Calculated properties

- BrI2K2Na in Immm: PET-OMat-S (machine-learned potential) volume per atom 40 Å³/atom
- In2Te in P-3m1: HSEsol+SOC minimum optical phonon frequency ω_min at the Γ point (imaginary modes negative) 71.28 1/cm